First-principles data

| Crystal | Symmetry | Method | Static dielectric constant |
|---|---|---|---|
| MgZn2F6 | P-31m | DFT-r2SCAN | 6.8 |